[HSE06@PBE] Mg2CdZn3O6 (space group Cm), -2.25% uniaxial strain along [001], other dimensions held: calculated band gap = 2.87 eV
[HSE06@PBE] In2AlAs3 (space group I-4m2), on the lattice of In2AlP3: calculated band gap = 1.70 eV